| Compound | Symmetry | Case | Theory | Result |
|---|---|---|---|---|
| Ti3MoCo2Si3 | Amm2 | -2% isotropic strain within the (001) plane | r²SCAN+rVV10 | theoretical band gap 0.00 eV |
| Cs2CrOBr5 | I4mm | - | DFT-r2SCAN | formation energy -1.53 eV per atom |
| ZrAu2Al | P63/mmc | - | MACE-MPA-0 (machine-learned potential) | formation energy -0.56 eV per atom |
| diphosphorus trisulfide (P2S3) | P21/c | using the As2S3 cell parameters | r²SCAN+D3(BJ) | mean distance to the nearest neighbour 2.144 Å; mean distance from the P site to its 3 nearest neighbours 2.156 Å |
| VTaCTe2 | P3m1 | - | rVV10 | density of states within about 0.2 eV of the Fermi level 0.453 states/eV per atom |
| Ce2AgAuSn2 | P3m1 | using the Ce2AgAuGe2 cell parameters | DFT-PBEsol | mean distance to the nearest neighbour 2.751 Å; mean distance from the Sn site to its 3 nearest neighbours 2.640 Å |
| RbIBr | Cm | - | HISS | theoretical band gap 2.11 eV |
| BaNiO2 | P3121 | magnetic moments in a 120° arrangement | DFT-PBEsol | mean distance to the nearest neighbour 2.064 Å |